When one N atom captured by the Ru monovacancy in TiRu (Pm-3m) (nitrogen with 1 Ru and 4 Ti in its coordination shell) is calculated with r2SCAN meta-GGA, the vibrational energy ħω of N in the fixed host (lowest of three modes) is 69 meV, the vibrational energy ħω of N in the fixed host (middle of three modes) is 69 meV and the vibrational energy ħω of N in the fixed host (highest of three modes) is 71 meV.